Computed values

At the vdW-DF-cx level, a neutral interstitial Li atom in orthorhombic Ge2N2O (space group No. 36) (relative to the pure elements, supercell of 30 atoms) (remark: doubtful: it includes the strain energy of another functional's geometry) shows a formation enthalpy of -1.10 eV.

At the PBEsol level, a (100)-oriented surface of tetragonal PbSn4Se5 (space group No. 139) (thickness t = 8.5 Å) shows an IP of 4.52 eV.